{"formula": "cobalt disilicide", "sg": "Fm-3m, #225", "case": "randomly distributed substitutional Cl on Co sites, 5.8 per 100 lattice sites, or 17% of the Co sites, atoms at rest, averaged over directions", "xc": "LDA + Kubo-Greenwood on PBEsol geometries", "remark": "many defects may have changed form on relaxing; not fully relaxed", "residual resistivity [μΩ cm]": 199, "residual resistivity per defect concentration [μΩ cm per % of sites]": 34}
{"formula": "Ge_Si near the SiO2/Si3N4 interface", "case": "0.9 Å into the amorphous SiO2 from interface 2, at a site bonded to 1 N + 3 O", "xc": "TASK", "remark": "one site in one model; a metastable level in HSE06; the same calculation in HSE06 missed its lab check", "transition level above valence band of amorphous Si3N4 (0/-1) [eV]": 2.76, "transition level above valence band of amorphous Si3N4 (-1/-2) [eV]": 2.80}
{"formula": "baddeleyite-type hafnia", "case": "Mg–Sc complex (Mg_Hf–Sc_Hf), charge 0, spin 1/2, about C1 symmetry, nucleus: O with 1 O at 1.33 Å, 1 Mg at 2.28 Å and 1 Hf at 2.31 Å, 1.33 Å from the atom with the most spin", "xc": "DD-PBE0 on HSE06 geometries", "isotropic ¹⁷O hyperfine coupling a [MHz]": -37.2, "axial ¹⁷O hyperfine coupling b (A∥ = a + 2b) [MHz]": -77.0, "net spin on the atom (in its Voronoi cell) [electrons]": 0.429}
{"formula": "amorphous In-Zn oxide (In:Zn = 1:2)", "case": "Zn atom (bonded to 5 O; to 4 O without the defect; 3.57 Å from the defect) at an O vacancy (charge 0; the missing O was bonded to 1 In and 2 Zn; nearest metals Zn at 1.6 Å, Zn at 1.6 Å, In at 1.9 Å, Zn at 3.3 Å and Zn at 3.4 Å)", "xc": "LAK on r2SCAN geometries", "remark": "such values missed their lab check; a learned potential made the glass", "quadrupole coupling C_Q of ⁶⁷Zn [MHz]": -22.4}
{"formula": "iridium monosilicide", "sg": "Pnma, #62", "case": "interstitial Ge atom", "xc": "r2SCAN meta-GGA", "remark": "not checked against measurements; a lower, disordered structure isn't counted; it pushes an atom of Si off its site", "solution energy (against bulk Ge) [eV]": 2.43}
{"formula": "reaction Ru(EtCp)(dmpd)* → Ru(EtCp)* + dmpd* on Ru(0001) precovered with 3.8 NH per nm²", "case": "1.59 nm² cell, dmpd: 2,4-dimethylpentadienyl", "xc": "harmonic transition-state theory on optB88-vdW//rev-vdW-DF2", "remark": "the same calculation in rev-vdW-DF2 missed its lab check on clean surfaces' barriers; the barrier may be too high, as the path starts above the reactants' lowest state; the path may rise further; only an estimate, as no saddle converged; may be too fast, as any rise to the separated fragments isn't counted", "log10 of the forward rate constant in s⁻¹ (200 °C)": -3.2, "log10 of the forward rate constant in s⁻¹ (300 °C)": -0.4, "log10 of the forward rate constant in s⁻¹ (400 °C)": 1.5, "log10 of the reaction probability per collision from the gas (300 °C, if the layer doesn't block it)": -10.1}
{"formula": "the aqueous cleavage of the Si-O bond of SiH(GeH3)2-OH (a cluster model of SiGe) by F⁻", "case": "3 further explicit waters, etchant at 1 mol/L, associative path", "xc": "LC-ωPBE-D3(BJ)/SMD//B3LYP-D4", "remark": "this method missed its lab check; in ωB97M-V/SMD it lies below a neighboring minimum, so is no barrier from that side", "Gibbs energy of the second transition state relative to the separated reactants (Si-O breaks and 2 H transfers, 25 °C) [kJ/mol]": 91.8}
{"formula": "nickel monosilicide", "sg": "Pnma, #62", "case": "randomly distributed substitutional Ti on Ni sites, 12.0 per 100 lattice sites, or 24% of the Ni sites, atoms at rest, averaged over directions", "xc": "LDA + Kubo-Greenwood on PBEsol geometries", "remark": "the lattice partly rebuilt itself on relaxing; a cell changed shape, which a film might not allow", "residual resistivity [μΩ cm]": 189, "residual resistivity per defect concentration [μΩ cm per % of sites]": 16}
{"formula": "zircon-type hafnium orthosilicate", "case": "F–Y complex (F_O–Y_Hf), charge 0, atom: F with 1 Si at 1.66 Å, 1 Y at 2.32 Å and 1 Hf at 2.47 Å, part of the defect", "xc": "r2SCAN ΔSCF", "remark": "such values missed their lab check, which had only other elements", "core-level F 1s binding-energy shift (relative to F on O's site at charge +1) [eV]": -0.35, "initial-state part of the F 1s shift (relative to F on O's site at charge +1) [eV]": -0.45, "final-state (screening) part of the F 1s shift (relative to F on O's site at charge +1) [eV]": 0.10}
{"formula": "Mo_Si substitutional defect near the interface of amorphous SiO2 on 1L MoS2", "case": "5.3 Å into the amorphous SiO2 from interface 2, at a site bonded to 4 O", "xc": "HSE06+D3(BJ)", "remark": "one site in one model; shallow levels aren't counted", "stable charge with the Fermi level at the VBM of monolayer MoS2 [e]": 1, "stable charge with the Fermi level at the CBM of monolayer MoS2 [e]": 0.00}
{"formula": "ordered Hf0.5Zr0.5O2", "sg": "Pc, #7", "case": "F–Si complex (F_O–Si_Hf), polar orthorhombic phase, Hf and Zr in alternate (001) planes, charge 0, spin 1/2, on the O site with 2 Hf and 1 Zr at a mean 2.11 Å, about C1 symmetry, nucleus: Si with 3 O at 1.68 to 1.72 Å, part of the defect and with the most spin", "xc": "r2SCAN on HSE06 geometries", "remark": "this charge is never the stable one", "net spin on the atom (in its Voronoi cell) [electrons]": 0.595}
{"formula": "alpha-quartz SiO2", "sg": "P3221", "case": "Tc on Si's site, charge -1, spin 2, about C2 symmetry, nucleus: O with 2 Si at 1.61 to 1.63 Å, 4.24 Å from the atom with the most spin, mean of 2 alike", "xc": "HSE06 hybrid DFT", "principal ¹⁷O hyperfine value (smallest in size) [MHz]": -0.28, "principal ¹⁷O hyperfine value (middle in size) [MHz]": -0.35, "principal ¹⁷O hyperfine value (largest in size) [MHz]": -1.27, "core-polarization part of the isotropic ¹⁷O hyperfine coupling [MHz]": 0.17}
{"formula": "gas-phase dissociation AsH(OiPr)2⁻ → As(OiPr)2 + H⁻", "xc": "ωB97M-V//ωB97X-D3(BJ)", "remark": "not checked against measurements", "dissociation energy at 0 K [eV]": 2.19}
{"formula": "near-interface O interstitial in the o-Hf0.5Zr0.5O2(100)/a-SiO2 stack", "case": "0.4 Å into the orthorhombic Hf0.5Zr0.5O2 from interface 2, bonded to 1 Hf + 1 Si + 1 Zr at charge +2, bonded to 1 Hf + 1 Si + 1 Zr at charge -2", "xc": "HISS", "remark": "one site in one model; its rebonding leaves an atom further out short of a bond; the defect moves or rebonds away from this site; its depth differs with its charge; the same calculation in HSE06 missed its lab check", "effective correlation energy U (charge +1) [eV]": 0.30}
{"formula": "zinc-blende gallium(III) phosphide", "sg": "F-43m, #216", "case": "Zn–vacancy complex (Zn_Ga–V_P), charge +1, spin 1/2, about C3v symmetry, nucleus: Ga with 4 P at 2.36 to 2.39 Å, 3.68 Å from the atom with the most spin, mean of 6 alike", "xc": "PBEsol on HSE06 geometries", "remark": "this charge is never the stable one", "net spin on the atom (in its Voronoi cell) [electrons]": 0.008}
{"formula": "the aqueous cleavage of the Si-N bond of Si(NHSiH3)F2-NHSiH3 (a cluster model of silicon nitride) by F⁻ with NH4⁺", "case": "3 further explicit waters, etchant at 1 mol/L, its parts already together, associative path", "xc": "ωB97M-V/SMD//B3LYP-D4", "remark": "this method missed its lab check", "electronic energy of the third intermediate relative to the separated reactants (adduct) [kJ/mol]": -48.1, "electronic energy of the fourth transition state relative to the separated reactants (Si-N breaks) [kJ/mol]": -26.1, "electronic energy of the product complex relative to the separated reactants [kJ/mol]": -107.0}
{"formula": "reaction of [Co(H2O)6]³⁺ with C3H3N2⁻ in water to give [Co(C3H4N2)(OH)(H2O)4]²⁺ and H2O", "case": "ligand, in any protonation state: imidazole", "xc": "ωB97M-V/SMD//B3LYP-D4 with 12 explicit outer waters plus a DLPNO-CCSD(T) correction found without them", "remark": "the same calculation in ωB97M-V/SMD missed its lab check; the method's mean absolute error on like measurements is 2.3 log units", "log10 of the binding constant at 25 °C": 25.4}
{"formula": "BN", "sg": "F-43m", "case": "Gd on B's site", "xc": "DD-RSH-CAM", "remark": "not converged with the cell's size", "zero phonon line (electron capture at charge +1) [eV]": 5.75, "relaxation energy (electron capture at charge +1) [eV]": 0.72, "mean phonon energy (electron capture at charge +1) [meV]": 117, "classical barrier to nonradiative capture (electron capture at charge +1) [eV]": 8.84, "emission peak if radiative (electron capture at charge +1) [eV]": 5.04, "emission width at 300 K (electron capture at charge +1) [eV]": 0.69}
{"formula": "vanadium monocarbide", "sg": "Fm-3m, #225", "case": "B bound to the V vacancy, B next to 4 C, host C displaced off the lattice sites, including the vacancy's formation, B taken from α-rhombohedral B, removed V referred to the pure element", "xc": "PBEsol on rescaled r2SCAN geometries", "remark": "not checked against measurements; run without spin, though r2SCAN would give the crystal moments", "solution energy (without zero-point energy) [eV]": 3.36}
{"formula": "(01-12) GaF3 with one additional GaF3 unit", "case": "ligand transfer F* + SiCl2(CH3)2 → Cl* + SiFCl(CH3)2, which hands Cl to the added Ga atom (originally bonded to 6 F), 2.01 nm² cell", "xc": "r2SCAN+rVV10", "remark": "the product has a lower form", "length of the new Cl-Ga bond in the product [Å]": 2.41}
{"formula": "monoclinic zirconium dioxide", "sg": "P21/c, #14", "case": "N–Ti complex (N_O–Ti_Zr), in its lowest form at each charge", "xc": "HSE06 hybrid DFT", "remark": "not checked against measurements", "change in formation energy at a hydrostatic volume change of -1.5% (charge +3, Fermi level at the valence band top) [meV]": -4, "change in formation energy at a hydrostatic volume change of +1.5% (charge +3, Fermi level at the valence band top) [meV]": -38, "change in formation energy at -2% biaxial strain in the (001) plane (charge +3, Fermi level at the valence band top) [meV]": -319, "change in formation energy at +2% biaxial strain in the (001) plane (charge +3, Fermi level at the valence band top) [meV]": 35, "change in formation energy at -1% strain under uniaxial stress along [100] (charge +3, Fermi level at the valence band top) [meV]": -42, "change in formation energy at +1% strain under uniaxial stress along [100] (charge +3, Fermi level at the valence band top) [meV]": 34}
{"formula": "the aqueous oxidation of the Si-H bond of Si(SiH3)F2-H (a cluster model of silicon) by HO2⁻", "case": "3 further explicit waters, etchant at 1 mol/L, an alternative to the lowest path found, multistep oxidation", "xc": "PBE0-D3(BJ)/SMD//B3LYP-D4", "remark": "this method missed its lab check; rough, as a constrained structure stands in for a saddle", "Gibbs energy barrier at 25 °C (largest rise from the reactants or any minimum reached first) [kJ/mol]": 64.3}
{"formula": "layered hexagonal AlN alloyed with Mg and Si (16.7% and 16.7% of the cation sublattice, respectively), flat layers imposed", "case": "clamped to the wurtzite phase's (0001) plane at +3% biaxial strain, one quasi-random Al32Mg8Si8N48 cell", "xc": "r2SCAN+rVV10", "mean Bader charge of Al [e]": 2.52, "mean Bader charge of Mg [e]": 1.70, "mean Bader charge of Si [e]": 3.16, "mean Bader charge of N [e]": -2.50}
{"formula": "low-density non-crystalline InGaZnO4 (mass density 5.53 g/cm³)", "case": "Zn atom (bonded to 4 O; 3.45 Å from the defect) at an O vacancy holding one H (charge -1; as H on metal; the missing O was bonded to 3 In and 1 Zn; nearest metals Zn at 2.1 Å, In at 2.3 Å, In at 2.5 Å, In at 2.5 Å and In at 2.8 Å)", "xc": "HSE06 on r2SCAN geometries", "remark": "such values missed their lab check; a learned potential made the glass; it may ionize in a larger cell; metals trap two of the electrons, and in HSE06 such forms are almost never as stable as charge +1", "quadrupole coupling C_Q of ⁶⁷Zn [MHz]": 28.1}